SOGGA gives the Fe_Ge defect (site 1 of 2) in Ge2NbO8Y in I-4m2, no. 119 (1 in every 6 substituted) (remark: doubtful) a total spin magnetic moment of the cell of 4 μ_B.
DFT-r2SCAN predicts that the P_O defect (site 1 of 2) in Lu2O6ScY in R3, no. 146 (1 in every 24 substituted) has a total spin magnetic moment of the cell of 1 μ_B and a maximum local spin moment of 0.448 μ_B.
Hartree-Fock predicts that the neutral Cu_i defect in CdS5SeZn5 in R3, no. 146 (periodic cell with 24 atoms) (remark: doubtful) has a total spin magnetic moment of the cell of 1 μ_B.
r2SCAN+D3(BJ) gives the B_Ge defect in argutite (germanium dioxide) (doped with 12.5% boron) a total spin magnetic moment of the cell of 0.969 μ_B and a maximum local spin moment of 0.236 μ_B.